polar orthorhombic (Pca21) Hf0.5Zr0.5O2 with N on 1.56% of the anion sites and F on 1.56% of the anion sites (stress-free, one quasi-random Hf16Zr16O62NF cell) was studied in r2SCAN+rVV10, where its average Bader charge of Hf equals 2.73 e, its average Bader charge of Zr equals 2.69 e, its average Bader charge of O equals -1.36 e, its average Bader charge of N equals -1.69 e and its average Bader charge of F equals -0.82 e. Randomly placed interstitial O atoms in Ru [P63/mmc] (3.1 per 100 lattice sites) was studied in GGA-PBEsol, where its Fermi-level DOS per atom equals 0.81 states/(eV atom).